First-principles data

Compound, Space group, Functional, Remark, Calculated bandgap [eV], measured
Al2Rb2Sb3, C2/m, r2SCAN+rVV10, -, 0.00, -
SrHfO3, R-3, HSE06 hybrid DFT, -, 6.21, "SrHfO3 (cubic perovskite, Pm-3m): band gap = 6.1 eV"
Ru11CoO48, P1, HSE06 hybrid DFT, -, 2.85, -
Bi2S3, R-3m, HSE06 hybrid DFT, -, 1.28, "Bi2S3 (orthorhombic, Pnma): band gap = 1.3 eV"
Cd7Cu16GeSi8Se24S8, Cm, r2SCANh, -, 1.71, -
DyTaO4, C2/c, HSE06 hybrid DFT, 4f levels left out, 5.71, -
LiMoO2(PO4), Pna21, HSE06 hybrid DFT, -, 4.10, -
KCu3Te2, C2/m, HSE06 hybrid DFT, -, 1.11, -
GdH2Cl, R-3m, HSE06 hybrid DFT, -, 2.54, -
tetragonal InTlTe2, I4/mcm, G0W0 with spin-orbit coupling, -, 1.10, band gap = 0.86 eV (indirect)
TaVO4, I41md, HSE06 hybrid DFT, -, 2.75, -
Ti3V2O9, C2/c, HSE06 hybrid DFT, -, 2.35, -
PbK2Cl4, Pbam, DD-r2SCANH with spin-orbit coupling, -, 5.30, -
beta-GaInO3, -, DD-RSH-CAM with spin-orbit coupling, -, 4.80, "band gap = 3.3 eV (β-Ga2O3 type, approximate)"
InAsTe3, R3m, HSE06 hybrid DFT, -, 0.56, -
SrNb2O4, Pbcm, G0W0 with spin-orbit coupling, -, 1.92, -
Zn3TeSe2, P3m1, HSE06 hybrid DFT, -, 1.56, -
InSbS3, Pnma, HSE06 hybrid DFT, -, 2.13, -
Al3Sr3N5, P-1, r2SCAN meta-GGA, -, 2.72, -
Mg2BaS3, Immm, HSE06 hybrid DFT, -, 2.90, -
L10 AuCu, P4/mmm, r2SCAN+rVV10, -, 0.00, -
Y3MoP4O16, P1, HSE06 hybrid DFT, -, 4.04, -
Y2SiO5, C2/c, HSE06 hybrid DFT, -, 6.21, -
Sn16Zn15PtSb16P16, P1, r2SCAN+rVV10, -, 0.09, -